Simulation summary

formula & symmetry & system & functional & calculated smallest valence-to-conduction band gap at the same k-point [eV] \\
\hline
ordered AlSb0.25P0.75 & P-43m & uniaxial strain ∥ [001]: +2%, transverse dimensions constant & HSE06@PBE & 1.220 \\